{"compound": "Sc3Ti3N5", "space_group": "C2/m", "method": "DFT-r2SCAN", "net magnetization [Bohr magnetons per atom]": 0.0}
{"compound": "rhombohedral Lu15In4HfN20", "space_group": "R3m", "method": "DFT-r2SCAN", "net magnetization [Bohr magnetons per atom]": 0.0}